DFT results

Q: What does PBE+U give for trigonal Fe4O7Si in P3?
A: The atomic volume is 11.0 A^3/atom.

Q: What does DFT (PBEsol) give for tetragonal Pb3Se2Sn2Te3 in I4mm (uniaxial strain ε = -1.5% along [110]) (remark: doubtful: the gap is so narrow that the bands may be inverted)?
A: The harmonic average of the effective mass of holes over crystal directions is 0.157 mₑ.